Simulation summary

Task: estimate the r2SCAN on r2SCAN+rVV10 geometries result for a free-standing (100) film of 4 cation layers cut from polar orthorhombic (Pca21) ZrO2 (polar axis c, in-plane lattice relaxed, with areas as cut, bare) (remark: not checked against measurements).
Answer: surface formation energy (mean of both faces) 1.83 J/m^2, E_rel (reference: bulk monoclinic P21/c) 786.2 meV per cation, energy of the parent bulk crystal relative to the bulk monoclinic (P21/c) phase 50.0 meV per cation and abs(E_vac(top face) − E_vac(bottom face)) 0.38 eV

Q: What does one-shot HSE06 on r2SCAN+rVV10 orbitals and geometries give for an unsupported (011) nanosheet comprising 8 cationic layers of m-HfO2 (P21/c) (3 substitutional (NH)_O per 37 Å² of each surface) (remark: not checked against measurements)?
A: The surface formation energy (mean of both faces, relative to the crystal and free NH3 and H2O at 0 K) is 2.74 J/m^2, the energy measured from bulk monoclinic (P21/c) and reservoirs of free NH3 and H2O at 0 K is 797.6 meV per cation and the reaction energy relative to the bare film per O replaced by NH, with NH3 consumed and H2O released (negative if favorable) is 0.875 eV.

Q: What does HSE06 on r2SCAN+rVV10 geometries give for a slab model of the orthorhombic Pca21 Hf0.5Zr0.5O2 (100) surface (free-standing, 6 cation layers) (clean slab, c as the polar axis, Hf layers alternating with Zr layers) (remark: not checked against measurements)?
A: The surface formation energy (mean of both faces) is 1.45 J/m^2, the E_rel (reference: bulk monoclinic P21/c) is 450.8 meV per cation, the energy of the parent bulk crystal relative to the bulk monoclinic (P21/c) phase is 66.5 meV per cation and the E_vac(P+ face) − E_vac(P− face) is -0.20 eV.